{"formula": "PtTeS₄", "sg": "P-1", "xc": "HSEsol", "remark": "doubtful", "computed electronic band gap [eV]": 0.6}
{"formula": "Bi4STe2Se3", "sg": "Cm", "xc": "rev-vdW-DF2", "average volume per atom [Å^3/atom]": 30}
{"formula": "Ni₅AlSe₂", "sg": "I4/mmm", "case": "isolated sheet, 2L", "xc": "r2SCAN+rVV10", "energy of cleavage [J/m2]": 0.4}
{"formula": "Ag₃AsS₄", "sg": "I-42m", "case": "P_As defect, site fraction 1/5", "xc": "RS-DDH", "computed max. energy gap near E_F [eV]": 1.473, "computed HOMO-LUMO energy gap ΔE_HL [eV]": 1.473}
{"formula": "HfZrTa2Sn2", "sg": "Fmm2", "xc": "PBEsol", "average DOS within approximately ±0.4 eV of the Fermi level [states/eV per atom]": 0.557, "Voigt–Reuss–Hill shear modulus [GPa]": 41.69, "aggregate Young's modulus Y (VRH) [GPa]": 114.0, "isotropic Poisson ratio (VRH)": 0.367, "polycrystalline longitudinal sound velocity [km s⁻¹]": 4.110, "S-wave velocity of the polycrystalline material [km s⁻¹]": 1.885}
{"formula": "ZrTaNi₄Si₄", "sg": "Cmmm", "xc": "HSE06", "enthalpy of formation [eV atom⁻¹]": -0.7}
{"formula": "Mg₂Au₂Ag", "sg": "P4/mbm", "case": "Mg_Ag× defect, 30-atom supercell, referenced to the pure elements", "xc": "r2SCAN+SOC", "remark": "doubtful: it includes the strain energy of another functional's geometry", "energy of formation [eV]": -0.7}
{"formula": "Pt₂CuAl₃", "sg": "P-4m2", "case": "Sn_Al defect (next to 4 Pt), site fraction 1/12", "xc": "HSE06", "average DOS within approximately ±0.4 eV of the Fermi level [states/eV per atom]": 0.327}
{"formula": "RhIn₄", "sg": "P4/mmm", "case": "(001) surface, film thickness 6.0 Å", "xc": "PET-MAD-S 1.6 (machine-learned potential)", "E_surf [J/m2]": 0.7}
{"formula": "TaAsO₅", "sg": "P4/n", "xc": "PBEsol", "Voigt–Reuss–Hill shear modulus [GPa]": 62.96, "aggregate Young's modulus Y (VRH) [GPa]": 145.3, "elastic constant C11 [GPa]": 187.7, "elastic constant C12 [GPa]": -39.66, "elastic constant C13 [GPa]": 41.29}
{"formula": "RuPdGa₂", "sg": "Fm-3m", "case": "Pd_Ga× defect, 32-atom supercell", "xc": "MS0", "average DOS within approximately ±0.4 eV of the Fermi level [states/eV per atom]": 0.371}
{"formula": "InGa₄As₂Sb₃", "sg": "I-4m2", "xc": "r2SCAN", "lattice parameter along the a axis [Å]": 4.257, "c-axis lattice parameter [Å]": 30.32}
{"formula": "Mn3FePt2Al6", "sg": "I4mm", "xc": "PET-OMat-S (machine-learned potential)", "enthalpy of formation [eV atom⁻¹]": -0.5}
{"formula": "Rb₄Hg₂O", "sg": "C2/m", "xc": "HISS", "computed electronic band gap [eV]": 0.0}
{"formula": "La₂NiPtSn", "sg": "Pm", "xc": "r2SCAN+rVV10", "average DOS within approximately ±0.4 eV of the Fermi level [states/eV per atom]": 0.672}
{"formula": "Ni2AuZn", "sg": "Pmmn", "xc": "r2SCAN", "average DOS within approximately ±0.2 eV of the Fermi level [states/eV per atom]": 0.831}
{"formula": "MgZnGa2Al2O8", "sg": "Imm2", "xc": "SevenNet-0 (machine-learned potential)", "compression modulus [GPa]": 172}
{"formula": "TaNb2Al", "sg": "P4/mmm", "xc": "r2SCAN", "average DOS within approximately ±0.4 eV of the Fermi level [states/eV per atom]": 0.655}
{"formula": "BaPdZn2", "sg": "R3m", "case": "(11-20) surface, 6.6 Å film", "xc": "rev-vdW-DF2", "remark": "doubtful: it includes the strain energy of another functional's geometry", "E_surf [J/m2]": 0.8}
{"formula": "Ta₂Ru₃IrAl₂", "sg": "P4mm", "xc": "HSE06", "remark": "doubtful: it includes the strain energy of another functional's geometry", "enthalpy of formation [eV atom⁻¹]": -0.9}
{"formula": "Si4C3Sn", "sg": "R3m", "xc": "r2SCAN", "enthalpy of formation [eV atom⁻¹]": 0.3}
{"formula": "Sc₃Ni₂Ga", "sg": "P4/mmm", "case": "Co_Ni defect, site fraction 1/8", "xc": "HISS", "average DOS within approximately ±0.4 eV of the Fermi level [states/eV per atom]": 0.432}
{"formula": "Ti₅NbRu₆", "sg": "Immm", "case": "(001) surface, film thickness 13.0 Å", "xc": "r2SCAN+SOC", "WF [eV]": 4.5}
{"formula": "TlCl₃", "sg": "C2/m", "xc": "PET-OMat-S+D3(BJ) (machine-learned potential)", "compression modulus [GPa]": 13}